Simulation summary

- ordered AsSbS<sub>0.5</sub>Te<sub>2.5</sub>, two-dimensional (2D) nanosheet: r2SCAN meta-GGA ionization potential 4.6 eV
- C10H2CuF12O4 [P-1], at 4 GPa: optPBE-vdW (remark: without LO-TO splitting) highest phonon wavenumber at q = 0 (without LO–TO splitting) 3233 cm^-1
- NbSeSH [R3m], uniaxial [11-20] strain of -4.5%: rVV10 calculated minimum direct energy gap 2.041 eV
- ordered LiGaSe<sub>1.5</sub>Te<sub>0.5</sub> [C2]: DFT (PBEsol) lowest q = 0 optical phonon frequency ν<sub>opt</sub> (minus sign if imaginary) 59.03 cm^-1, one-third of the trace of the high-frequency dielectric tensor 6.487, directionally averaged long-wavelength refractive index 2.547
- zirconium chromium antimonide (ZrCrSb) [Pnma], uniaxial [010] strain of +1.6%: PBEsol+SOC magnetic moment per atom 0.0 Bohr magnetons per atom
- CaCoGe [P4/nmm], at 3 GPa: SevenNet-l3i5 (machine-learned potential) V/N 19 Å^3/atom
- cobalt bismuth sulfide (CoBiS<sub>3</sub>) [C2/m]: rev-vdW-DF2 V/N 22 Å^3/atom
- Zn4N [Pm-3m]: DFT (PBEsol) V/N 14 Å^3/atom